Simulation summary

formula	case	theory	remark	result
As in place of one Si atom in the top plane of the Mo/Si-terminated tetragonal MoSi2(110) surface	-	rev-vdW-DF2	this method missed its lab check on pure metals	formation energy of substitutional As at the Si site relative to AsH3(g) − 3/2 H2(g) and Si(s) -0.74 eV; E_segr from a like site at 4.5 Å depth to this site (negative if exothermic) -0.67 eV
B in place of one Si atom in the top plane of the Si/Ti-terminated C54-TiSi2(131) surface	axes a < b < c, B relaxes off the site	BEEF-vdW on rescaled rev-vdW-DF2 geometries	the same calculation in rev-vdW-DF2 missed its lab check on pure metals	formation energy of substitutional B at the Si site relative to BH3(g) − 3/2 H2(g) and Si(s) -0.07 eV; E_segr from a like site at 4.6 Å depth to this site (negative if exothermic) -0.86 eV
Ni in place of one Al atom 2.3 Å below the Al-terminated θ-CuAl2(001) surface	-	RPBE on rescaled rev-vdW-DF2 geometries	the same calculation in rev-vdW-DF2 missed its lab check on pure metals	substitutional formation energy referenced to ferromagnetic solid Ni and to solid Al -0.15 eV; E_segr from a like site at 4.7 Å depth to this site (negative if exothermic) -0.09 eV
I substituting for one Ir atom 2.2 Å beneath the stepped Ir(211) surface	-	r²SCAN+rVV10 on rescaled rev-vdW-DF2 geometries	the same calculation in rev-vdW-DF2 missed its lab check on pure metals; metastable, as a structure with a displaced host atom lies over 1 eV lower	substitution energy of I for Ir (I referenced to gas-phase HI minus ½ H2, Ir to solid Ir) 4.26 eV; E_segr from a like site at 4.6 Å depth to this site (negative if exothermic) -0.68 eV
Al/Ni-terminated NiAl(110) with one outermost Al atom replaced by Rh	-	RPBE on rescaled rev-vdW-DF2 geometries	the same calculation in rev-vdW-DF2 missed its lab check on pure metals	substitution energy E_sub (Rh on the Al site, elemental solid reference states) 1.22 eV; E_segr from a like site at 4.2 Å depth to this site (negative if exothermic) 0.16 eV
Ge substituting for one Si atom in the top layer of the Co/Si-terminated CoSi(100) surface	-	rev-vdW-DF2	this method missed its lab check on pure metals; the clean slab may be magnetic	substitution energy E_sub (Ge on the Si site, elemental solid reference states) 0.19 eV
substitutional Sn (Ru site, 0.2 Å deep) in Ru/Si-terminated RuSi(110) (CsCl prototype)	Sn relaxes off the site	r²SCAN+rVV10 on rescaled rev-vdW-DF2 geometries	the same calculation in rev-vdW-DF2 missed its lab check on pure metals	formation energy of substitutional Sn on the Ru site (relative to bulk solid α-Sn and Ru) 1.52 eV; E_segr from a like site at 4.2 Å depth to this site (negative if exothermic) -3.89 eV
one fluorine atom incorporated on the iridium sublattice of IrAl at 2.3 Å below the Al/Ir-terminated (110) face	F relaxes off the site	RPBE on rescaled rev-vdW-DF2 geometries	the same calculation in rev-vdW-DF2 missed its lab check on pure metals	substitution energy of F for Ir (F referenced to gas-phase HF minus ½ H2, Ir to solid Ir) 2.57 eV; E_segr from a like site at 4.4 Å depth to this site (negative if exothermic) -0.52 eV
C_Si defect in the topmost plane of the Si-terminated (021) surface of ZrSi2	axes c < a < b	RPBE on rescaled rev-vdW-DF2 geometries	the same calculation in rev-vdW-DF2 missed its lab check on pure metals	reaction energy for C substitution on the Si site, consuming CH4(g) and producing 2 H2(g) and Si(s) 2.54 eV; E_segr from a like site at 5.6 Å depth to this site (negative if exothermic) -0.79 eV
Al_Co defect 1.9 Å beneath the Co/Si-terminated (110) surface of CoSi2	-	rev-vdW-DF2	this method missed its lab check on pure metals; metastable, as the impurity lies lower away from the site	reaction energy for substituting Al for Co, consuming solid Al and forming ferromagnetic solid Co 2.21 eV; E_segr from a like site at 3.8 Å depth to this site (negative if exothermic) -0.15 eV
Sc substituting for one Si atom in the top layer of the Ni/Si-terminated NiSi(111) surface	axes b < a < c	rev-vdW-DF2	this method missed its lab check on pure metals	substitution energy E_sub (Sc on the Si site, elemental solid reference states) -0.95 eV; E_segr from a like site at 4.9 Å depth to this site (negative if exothermic) -1.00 eV
Ru(10-15) (stepped surface) with Br on one top-plane Ru site	Br relaxes off the site	BEEF-vdW on rescaled rev-vdW-DF2 geometries	the same calculation in rev-vdW-DF2 missed its lab check on pure metals	substitution energy of Br for Ru (Br referenced to gas-phase HBr minus ½ H2, Ru to solid Ru) -1.46 eV; E_segr from a like site at 3.9 Å depth to this site (negative if exothermic) -5.74 eV
substitutional H on one Al site 1.1 Å below the Al-terminated Al3Ta(110) surface	H sits at the side of the vacancy, whose formation is included	BEEF-vdW on rescaled rev-vdW-DF2 geometries	the same calculation in rev-vdW-DF2 missed its lab check on pure metals	substitution energy (H taken from gaseous ½ H2, Al returned to solid Al) 1.96 eV; E_segr from a like site at 4.0 Å depth to this site (negative if exothermic) -0.04 eV
F in place of one W atom 3.1 Å below the W(100) surface	F relaxes off the site	r²SCAN+rVV10 on rescaled rev-vdW-DF2 geometries	the same calculation in rev-vdW-DF2 missed its lab check on pure metals	substitution energy of F for W (F referenced to gas-phase HF minus ½ H2, W to solid W) 4.66 eV; E_segr from a like site at 4.6 Å depth to this site (negative if exothermic) -0.54 eV
B substituting for one Cu atom at a depth of 2.1 Å in Cu(111)	-	rev-vdW-DF2	this method missed its lab check on pure metals	formation energy of substitutional B at the Cu site relative to BH3(g) − 3/2 H2(g) and Cu(s) 0.70 eV; E_segr from a like site at 4.1 Å depth to this site (negative if exothermic) -0.03 eV
single Ni-for-Rh substitution in the uppermost atomic plane of Rh(111)	-	RPBE on rescaled rev-vdW-DF2 geometries	the same calculation in rev-vdW-DF2 missed its lab check on pure metals	substitutional formation energy referenced to ferromagnetic solid Ni and to solid Rh 0.08 eV; E_segr from a like site at 4.3 Å depth to this site (negative if exothermic) -0.16 eV